First-principles data

[r²SCAN] BAlAs₂ (#25), +3% biaxial strain in the (001) plane: strain-induced change in total energy = 17.29 meV/atom, mean biaxial stress (tension positive) = 4.925 GPa